Computed values

r²SCAN+U+rVV10 gives MnTiF6·6H2O (space group R-3) a mean Bader basin volume (Mn) of 10.0 Å³, a mean Bader basin volume (Ti) of 6.4 Å³, a mean Bader basin volume (O) of 19.2 Å³, a mean Bader basin volume (H) of 1.9 Å³ and a mean Bader basin volume (F) of 16.0 Å³.
DFT-r2SCAN predicts that Sr₂Ni₃GaGe₄ (space group P4̄m2) has an electrons per atom (filled shells, Ni 3d) of 8.9, a band centre from the Fermi level (filled shells, Ni 3d) of -1.83 eV, an electrons per atom (filled shells, Ga 4s) of 1.1, a band centre from the Fermi level (filled shells, Ga 4s) of -7.34 eV, an electrons per atom (filled shells, Ga 4p) of 2.3 and a band centre from the Fermi level (filled shells, Ga 4p) of -4.26 eV.